Simulation summary

According to DFT-HSE06, Ag2 Ge4 O9 (space group Pca2₁) has an energy of formation of -1.29 eV/atom.